Formula  Case  Method  Remark  Quadrupole coupling C_Q of ¹⁷O [MHz]
low-density non-crystalline InGaZnO4 (mass density 5.24 g/cm³)  O atom (bonded to 1 In, 1 Ga and 1 Zn; 3.23 Å from the defect) at an O vacancy holding one H (charge +1; as H on metal; the missing O was bonded to 2 In and 2 Zn; nearest metals In at 2.0 Å, Zn at 2.2 Å, In at 2.2 Å, Zn at 2.3 Å and Ga at 3.4 Å)  LAK on r2SCAN geometries  such values missed their lab check; a learned potential made the glass; the sign means little, as η is near 1  -2.69